Calculated properties

ZnMnCr2O6 in #146 (600 K) was studied in r2SCAN+U, where its phonon frequency below which 50% of the heat is carried for a grain size of 100 nm equals 97 cm-1 and its phonon frequency below which 90% of the heat is carried for a grain size of 100 nm equals 282 cm-1.

SrAl2Ge2O8 in #147 (600 K) was studied in r2SCAN, where its phonon frequency below which 50% of the heat is carried for a grain size of 100 nm equals 72 cm-1 and its phonon frequency below which 90% of the heat is carried for a grain size of 100 nm equals 301 cm-1.

Ca6N2Se3 in R-3c (at 300 K) was studied in r2SCAN, where its phonon frequency below which 50% of the heat is carried for a grain size of 100 nm equals 67 cm-1 and its phonon frequency below which 90% of the heat is carried for a grain size of 100 nm equals 218 cm-1.

Within r2SCAN, Sr7Ru4O19 in #12 (300 K) is found to have a phonon frequency below which 50% of the heat is carried for a grain size of 100 nm of 58 cm-1 and a phonon frequency below which 90% of the heat is carried for a grain size of 100 nm of 280 cm-1.

CaFeAsF in #129 (600 K) was studied in r2SCAN, where its phonon frequency below which 50% of the heat is carried for a grain size of 100 nm equals 88 cm-1 and its phonon frequency below which 90% of the heat is carried for a grain size of 100 nm equals 239 cm-1.

Within r2SCAN, Li3RhH4 in #63 (300 K) is found to have a phonon frequency below which 50% of the heat is carried for a grain size of 100 nm of 78 cm-1 and a phonon frequency below which 90% of the heat is carried for a grain size of 100 nm of 264 cm-1.

AuInS2 in #194 (600 K) was studied in r2SCAN, where its phonon frequency below which 50% of the heat is carried for a grain size of 100 nm equals 55 cm-1 and its phonon frequency below which 90% of the heat is carried for a grain size of 100 nm equals 134 cm-1.

Cs3Ta(O2)4 in #121 (300 K) was studied in r2SCAN, where its phonon frequency below which 50% of the heat is carried for a grain size of 100 nm equals 33 cm-1 and its phonon frequency below which 90% of the heat is carried for a grain size of 100 nm equals 85 cm-1.

Within r2SCAN, MgZn2CrN4 in #31 (600 K) is found to have a phonon frequency below which 50% of the heat is carried for a grain size of 100 nm of 82 cm-1 and a phonon frequency below which 90% of the heat is carried for a grain size of 100 nm of 208 cm-1.

Within r2SCAN+U, La4MnSi3O13 in P63 (at 300 K) is found to have a phonon frequency below which 50% of the heat is carried for a grain size of 100 nm of 55 cm-1 and a phonon frequency below which 90% of the heat is carried for a grain size of 100 nm of 198 cm-1.

Within r2SCAN, InSi23 in Pm-3n (at 300 K) is found to have a phonon frequency below which 50% of the heat is carried for a grain size of 100 nm of 129 cm-1 and a phonon frequency below which 90% of the heat is carried for a grain size of 100 nm of 255 cm-1.

Within r2SCAN+rVV10, La3CuSiSe7 in P63 (at 600 K) is found to have a phonon frequency below which 50% of the heat is carried for a grain size of 100 nm of 36 cm-1 and a phonon frequency below which 90% of the heat is carried for a grain size of 100 nm of 89 cm-1.